Calculated properties

Q: What does r2SCAN+rVV10 give for Ga(010) on Sc2O3(110) (bixbyite structure) (remark: this method failed a lab check: a work of adhesion's change between two substrates)?
A: The work of separation (WoS) is 0.87 J m-2, the work of adhesion (limited to the metal's work of cohesion) is 0.87 J m-2 and the equilibrium wetting angle θ_eq is 110 °.

Task: estimate the r2SCAN with hybrid band edges result for a Ga0.8Ta0.2O1.7 gate dielectric on ML WS2 (remark: a learned potential made the glass; this method failed its lab check).
Answer: CBO (Ga0.8Ta0.2O1.7 relative to WS2) 0.358 eV and VBO (barrier for holes) 3.028 eV

Task: estimate the r2SCAN+rVV10 result for a Ti(0001) contact to ML SnO (remark: the sheet didn't stay whole).
Answer: ideal work of separation (unrelaxed) 1.842 J m-2, interlayer distance 2.493 Å, WF of the contact 4.580 eV and vacuum level shift on adding the 2D layer -0.740 eV

Task: estimate the HSE06 + spin-orbit coupling result for Hg0.125Mg0.875Se/CdS0.5Se0.5 grown on Hg0.125Mg0.875Se(001).
Answer: conduction-band edge of CdS0.5Se0.5 above that of Hg0.125Mg0.875Se -0.661 eV, valence-band edge of Hg0.125Mg0.875Se above that of CdS0.5Se0.5 -0.305 eV, computed band gap of Hg0.125Mg0.875Se 2.646 eV and computed band gap of CdS0.5Se0.5 1.681 eV

Task: estimate the r2SCAN+rVV10 result for Pnma LaLuO3(001) on Pm-3m RuAl(110) (remark: this method missed its lab check).
Answer: bulk static ε_r of the film material along the surface normal 27.9 and bulk high-frequency dielectric constant of the film material along the film normal 4.51

Task: estimate the r2SCAN+rVV10 result for the cubic CeO2(111)/rhombohedral Sr2NI(0001) interface.
Answer: work of interfacial separation 0.23 J m-2, shortest film–substrate distance 3.50 Å and dipole-induced potential shift at the interface 0.36 eV

Task: estimate the r2SCAN+rVV10 result for P21/c MoO2(010) on C2/m In2Ge2O7(110) (remark: this method failed a lab check: work of separation).
Answer: work of interfacial separation 1.77 J m-2

Task: estimate the r2SCAN+rVV10 result for the tetragonal Co2B(101)/orthorhombic Pd3Te2(010) interface.
Answer: work of interfacial separation 2.83 J m-2, shortest film–substrate distance 2.13 Å and work function difference (Co2B minus Pd3Te2) -0.23 eV

Task: estimate the r2SCAN+rVV10 with HSE06 band edges result for the ZrSSe/MoSeS vdW heterojunction (remark: this method failed a lab check: barrier for holes).
Answer: valence-band edge of MoSeS above that of ZrSSe 0.029 eV

Task: estimate the r2SCAN+rVV10 result for the cubic V3Si(100)/tetragonal CsAuCl3(001) interface.
Answer: shortest film–substrate distance 2.32 Å and dipole-induced potential shift at the interface -0.43 eV

Task: estimate the r2SCAN+rVV10 with HSE06 band edges result for Pnma NiSi(001) on Fm-3m YN(100) (remark: this method failed a lab check: a barrier's change between two metals on one substrate).
Answer: n-type Schottky barrier -0.38 eV and p-type Schottky barrier 1.44 eV

Task: estimate the r2SCAN meta-GGA result for TaAl3 on top of AlN(000-1).
Answer: interfacial energy σ 1.85 J m-2